Simulation summary

Ti6In6P2N (C2/m, monoclinic) / r²SCAN / formation energy from the elements -0.72 eV per atom
Ta2WMoO11 (R3m, rhombohedral) / LDA (remark: doubtful: it includes the strain energy of another functional's geometry) / formation energy from the elements -2.70 eV per atom